Calculated properties

N on O's site near the interface of amorphous SiO2 on amorphous InGaZnO4 (model 2), within non-crystalline InGaZnO4, 3.5 Å from interface no. 2 | DFT-HSE06 (remark: one site in one model; includes a wider rearrangement of the stack; an unsure charge correction; its depth differs with its charge; this method missed its lab check) | Fermi level above the amorphous InGaZnO4 VBM at which charge states +5 and +3 have equal formation energy: 1.05 eV